Computed values

When GaZn4Zr5 (space group P4/mmm) is calculated with PBEsol (remark: without LO-TO splitting), the maximum zone-center phonon frequency (no LO-TO splitting) is 213 cm⁻¹.

When a (110) film of PdSn (about 10 Å thick, with Ge for the outermost Sn) is calculated with rev-vdW-DF2, the work function Φ is 4.36 eV.